Mg at the Σ5 (001) twist grain boundary in bcc Mo, most stable site, one solute atom per 0.99 nm²
functional: r2SCAN
shortest Mg-Mo distance from the solute: 2.73 Å
Bader charge of the Mg solute: 1.56 e
Voronoi volume of the Mg solute: 18.0 Å³